First-principles data

| formula | space group | system | theory | remark | result | experimental value |
|---|---|---|---|---|---|---|
| SrPbIn2Ge8N14 | P1, no. 1 | (0 0 1) face | r2SCAN meta-GGA | may be polar | surface energy γ 1.44 J/m² | - |
| ScCo4Si2 | P42/mnm, no. 136 | - | r2SCAN meta-GGA | - | density ρ 6.35 g/cm³; cohesive energy (E_coh) 5.06 eV per atom; density of states at the Fermi level 0.661 per eV per atom | - |
| CrB2O6 | I-42m, no. 121 | - | HSE06 hybrid DFT | - | theoretical E_gap 2.53 eV | - |
| BaRuO4 | P21/c, no. 14 | - | r2SCAN meta-GGA | - | magnetization M 0.00 μB per atom | - |
| ZnGa2SiAs4 | I-42m, no. 121 | - | HSE06 hybrid DFT | - | formation energy from the elements -0.36 eV per atom | - |
| RuGa2 | Fddd | - | r2SCAN meta-GGA | - | magnetization M 0.00 μB per atom | - |
| Al2SnS4 | I422, no. 97 | (3 1 0) face | r2SCAN meta-GGA | - | surface energy γ 0.24 J/m² | - |
| TaTe2 | P-62c, no. 190 | - | r²SCAN+rVV10 | - | interlayer slip barrier per unit area 0.43 meV/Å²; sliding energy barrier (higher value if there are two interlayer gaps) 0.43 meV/Å² | - |
| ZrTaC2 | R-3m, no. 166 | (10-14) face, slab: large | r2SCAN meta-GGA | - | DFT-r2SCAN adsorption energy of atomic hydrogen -0.02 eV; DFT-r2SCAN adsorption energy of atomic sulfur -1.11 eV; hydrogen adsorption energy minus sulfur adsorption energy with the r2SCAN meta-GGA functional 1.09 eV | - |
| RuIn2Sn | P42/mnm | - | r2SCAN meta-GGA | - | incompressibility 95 GPa | - |
| cubic BaF2 | Fm-3m, no. 225 | (1 1 1) face | r2SCAN meta-GGA | - | ionisation energy 7.62 eV | - |
| Sr2AlPN4 | I-4, no. 82 | - | HSE06 hybrid DFT | - | magnetization M 0.00 μB per atom | - |
| Li2SiTe2Se | Cmc21, no. 36 | - | HSE06 hybrid DFT | - | theoretical E_gap 2.17 eV | - |
| Ti2Ni3Si | P63/mmc, no. 194 | - | r2SCAN meta-GGA | - | formation energy from the elements -0.64 eV per atom | - |
| Y5Ni6Pd6 | Imm2, no. 44 | - | r2SCAN meta-GGA | the magnetic order is undecided | largest atomic magnetic moment 0.15 μ_B; magnetization 0.03 T; absolute spin polarisation at the Fermi level 28 %; lowest energy among non-FM spin configurations, referenced to FM 0.8 meV per magnetic atom | - |
| Sc2CuAl3 | R-3m, no. 166 | (12-32) face | r2SCAN meta-GGA | - | surface energy γ 1.63 J/m² | - |
| K3Gd3O5NH | C2/m, no. 12 | - | HSE06 hybrid DFT | - | theoretical minimum direct band gap 4.13 eV; theoretical band gap with SOC 4.09 eV; density ρ 5.50 g/cm³; energy above the convex hull of competing phases 33 meV per atom | - |
| ZrAs2O7 | P-1, no. 2 | - | r2SCAN meta-GGA | - | V/N 16.3 Å³ per atom | - |
| Gd4Pt2N | Fd-3m, no. 227 | - | r2SCAN meta-GGA | - | density ρ 11.59 g/cm³; energy above the convex hull of competing phases 67 meV per atom; cohesive energy (E_coh) 5.81 eV per atom; density of states at the Fermi level 0.56 per eV per atom | - |
| Cs4KSnWO3F9 | Pm, no. 6 | - | r2SCAN meta-GGA | - | V/N 20.2 Å³ per atom | - |
| BeAlGe2AsTe | P3m1, no. 156 | - | G0W0 with spin-orbit coupling | - | theoretical E_gap 1.51 eV | - |
| zinc-blende AlAs | F-43m | - | HSE06 hybrid DFT | - | theoretical minimum direct band gap 2.85 eV; density ρ 3.69 g/cm³; energy above the convex hull of competing phases -615 meV per atom | smallest direct gap 3.13 eV (Gamma-Gamma), density 3.7 g/cm³ |
| Ta4HgSe | P4mm, no. 99 | - | r²SCAN+rVV10 | - | V/N 19.1 Å³ per atom | - |
| YSiTe3 | R-3, no. 148 | - | G0W0 from r²SCAN (with r²SCAN's spin-orbit coupling added) | - | theoretical smallest direct gap from G0W0 with spin-orbit coupling 2.20 eV; theoretical offset of the smallest direct gap above the band gap in G0W0 with SOC 0.32 eV | - |